Calculated properties

RPBE//rev-vdW-DF2 run on SiHCl₃ on Si-terminated IrSi(011) (cell axes b < a < c) pre-covered with 5.1 F/nm², slab cell with a surface area of 1.57 nm² (remark: the same calculation in rev-vdW-DF2 missed its lab check on clean surfaces) finished: adsorbate binding energy (negative = attractive) = 0.44 eV, change in E_ads with respect to the pristine surface (positive = less strongly bound) = 0.19 eV